Computed values

| crystal | case | theory | remark | result |
|---|---|---|---|---|
| amorphous In-Ga oxide (In:Ga = 1:5) | Ga atom (bonded to 5 O; 3.37 Å from the defect) at an O vacancy holding one H (charge -1; as H on metal; the missing O was bonded to 1 In and 2 Ga; nearest metals Ga at 1.7 Å, In at 1.9 Å, Ga at 2.1 Å, Ga at 3.1 Å and Ga at 3.6 Å) | HSE06 on r2SCAN geometries | such values missed their lab check; a learned potential made the glass; metals trap two of the electrons, and in HSE06 such forms are almost never as stable as charge +1 | quadrupole coupling C_Q of ⁷¹Ga -12.0 MHz |
| a-InGaO (In:Ga = 1:2) | Ga atom (bonded to 5 O; 3.37 Å from the defect) at interstitial H (charge +1; as a hydroxyl; nearest metals Ga at 2.3 Å, In at 2.7 Å, Ga at 3.1 Å, In at 3.3 Å and Ga at 3.3 Å) | LAK on r2SCAN geometries | such values missed their lab check; a learned potential made the glass | quadrupole coupling C_Q of ⁷¹Ga 14.8 MHz |
| a-GaZnO (Ga:Zn = 5:1) | Ga atom (bonded to 5 O; 3.18 Å from the defect) at an O vacancy (charge 0; the missing O was bonded to 2 Ga and 1 Zn; nearest metals Ga at 1.4 Å, Ga at 1.6 Å, Zn at 2.3 Å, Ga at 2.8 Å and Ga at 3.2 Å) | LAK on r2SCAN geometries | such values missed their lab check; a learned potential made the glass | quadrupole coupling C_Q of ⁷¹Ga -11.4 MHz |
| a-InGaO (In:Ga = 1:1) | Ga atom (bonded to 4 O at 1.83 to 1.88 Å) (the 2nd highest in coupling of 3 such), quenched structure 8, no defects | LAK on r2SCAN geometries | such values missed their lab check; a learned potential made the glass | quadrupole coupling C_Q of ⁷¹Ga 17.1 MHz |
| a-GaZnO (Ga:Zn = 1:1) | Ga atom (bonded to 4 O; 3.05 Å from the defect) at interstitial H (charge +1; as a hydroxyl; nearest metals Zn at 2.3 Å, Zn at 2.3 Å, Ga at 2.4 Å, Zn at 2.5 Å and Ga at 3.0 Å) | DFT (r2SCAN) | such values missed their lab check; a learned potential made the glass | quadrupole coupling C_Q of ⁷¹Ga -9.5 MHz; field-gradient asymmetry η 0.81 |
| amorphous InGaZnO_x (In/Ga/Zn molar ratio 1/4/1) | Ga atom (bonded to 4 O; 3.04 Å from the defect) at interstitial H (charge +1; as a hydroxyl; nearest metals Ga at 2.4 Å, In at 2.7 Å, Ga at 3.0 Å, Zn at 3.1 Å and Ga at 3.4 Å) | HSE06 on r2SCAN geometries | such values missed their lab check; a learned potential made the glass | quadrupole coupling C_Q of ⁷¹Ga -17.2 MHz |
| amorphous In-Ga-Zn oxide (In:Ga:Zn = 5:1:6) | Ga atom (bonded to 4 O; 2.63 Å from the defect) at interstitial H (charge +1; as a hydroxyl; nearest metals Ga at 2.6 Å, In at 2.7 Å, In at 2.8 Å, In at 2.9 Å and Zn at 3.3 Å) | LAK on r2SCAN geometries | such values missed their lab check; a learned potential made the glass | quadrupole coupling C_Q of ⁷¹Ga 15.7 MHz |
| amorphous InGaZnO_x (In/Ga/Zn molar ratio 3/2/1) | Ga atom (bonded to 5 O; 3.70 Å from the defect) at an O vacancy holding one H (charge +1; as H on metal; the missing O was bonded to 2 In and 1 Ga; nearest metals Ga at 1.8 Å, In at 2.2 Å, In at 2.3 Å, In at 3.6 Å and Ga at 3.7 Å) | DFT (r2SCAN) | such values missed their lab check; a learned potential made the glass | quadrupole coupling C_Q of ⁷¹Ga 15.7 MHz; field-gradient asymmetry η 0.57 |
| a-GaZnO (Ga:Zn = 2:1) | Ga atom (with a share of the trapped electrons; neighbours O at 1.88, 1.89 and 1.93 Å; nearest metal Ga at 2.56 Å; 1.65 Å from the defect) at an O vacancy (charge 0; the missing O was bonded to 2 Ga and 1 Zn; nearest metals Ga at 1.4 Å, Ga at 1.6 Å, Zn at 2.4 Å, Ga at 3.1 Å and Ga at 3.3 Å) | DFT (r2SCAN) | such values missed their lab check; a learned potential made the glass | quadrupole coupling C_Q of ⁷¹Ga 13.2 MHz; field-gradient asymmetry η 0.53 |
| a-GaZnO (Ga:Zn = 1:5) | Ga atom (bonded to 4 O at 1.82 to 1.90 Å), quenched structure 5, no defects | r2SCAN with semicore states | such values missed their lab check; a learned potential made the glass | quadrupole coupling C_Q of ⁷¹Ga 13.5 MHz |
| amorphous In-Ga-Zn oxide (In:Ga:Zn = 2:3:1) | Ga atom (bonded to 5 O; 3.60 Å from the defect) at an O vacancy (charge +2; the missing O was bonded to 2 In and 2 Ga; nearest metals Ga at 2.2 Å, In at 2.4 Å, In at 2.5 Å, Ga at 3.0 Å and Ga at 3.3 Å) | DFT (r2SCAN) | such values missed their lab check; a learned potential made the glass | quadrupole coupling C_Q of ⁷¹Ga 28.6 MHz; field-gradient asymmetry η 0.23 |
| a-GaZnO (Ga:Zn = 1:2) | Ga atom (with a share of the trapped electrons; neighbours O at 1.89, 1.91 and 1.99 Å; nearest metal Zn at 2.37 Å; 4.7 Å from the defect) at interstitial H (charge -1; as a hydroxyl; nearest metals Zn at 2.4 Å, Zn at 2.5 Å, Zn at 2.6 Å, Zn at 2.6 Å and Ga at 3.2 Å) | DFT (r2SCAN) | such values missed their lab check; a learned potential made the glass; metals trap two of the electrons, and in HSE06 such forms are almost never as stable as charge +1; includes a lasting rearrangement of the glass | quadrupole coupling C_Q of ⁷¹Ga 24.1 MHz; field-gradient asymmetry η 0.61 |
| amorphous InGaZnO_x (In/Ga/Zn molar ratio 3/1/1) | Ga atom (with a share of the trapped electrons; neighbours O at 1.86, 1.90 and 1.92 Å; nearest metal In at 2.66 Å; 1.82 Å from the defect) at an O vacancy (charge 0; the missing O was bonded to 2 In and 1 Ga; nearest metals In at 1.4 Å, Ga at 1.8 Å, In at 2.9 Å, In at 3.3 Å and Zn at 3.5 Å) | HSE06 on r2SCAN geometries | such values missed their lab check; a learned potential made the glass; includes a lasting rearrangement of the glass; the sign means little, as η is near 1 | quadrupole coupling C_Q of ⁷¹Ga 9.8 MHz; field-gradient asymmetry η 0.93 |
| Ga2O3 (amorphous) | Ga atom (bonded to 4 O and 1 H; to 4 O without the defect; 1.97 Å from the defect) at an O vacancy holding one H (charge -1; as H on metal; the missing O was bonded to 3 Ga; nearest metals Ga at 2.0 Å, Ga at 2.0 Å, Ga at 2.6 Å, Ga at 2.7 Å and Ga at 3.0 Å) | DFT (r2SCAN) | such values missed their lab check; a learned potential made the glass; metals trap two of the electrons | quadrupole coupling C_Q of ⁷¹Ga 31.1 MHz; field-gradient asymmetry η 0.74 |
| amorphous InGaZnO_x (In/Ga/Zn molar ratio 1/2/1) | Ga atom (neighbours O at 1.84, 1.85 and 1.86 Å; H at 1.62 Å; nearest metal Zn at 3.00 Å; 1.62 Å from the defect) at an O vacancy holding two H (charge +2; as one H on metal and a hydroxyl; the missing O was bonded to 2 Ga and 1 Zn; nearest metals Ga at 1.7 Å, Zn at 2.1 Å, Ga at 2.9 Å, Ga at 3.1 Å and Zn at 3.3 Å) | DFT (r2SCAN) | such values missed their lab check; a learned potential made the glass; includes a lasting rearrangement of the glass | quadrupole coupling C_Q of ⁷¹Ga 11.9 MHz; field-gradient asymmetry η 0.86 |
| amorphous InGaZnO_x (In/Ga/Zn molar ratio 2/1/3) | Ga atom (bonded to 4 O at 1.84 to 1.90 Å), quenched structure 5, no defects | r2SCAN with semicore states | such values missed their lab check; a learned potential made the glass | quadrupole coupling C_Q of ⁷¹Ga -13.7 MHz |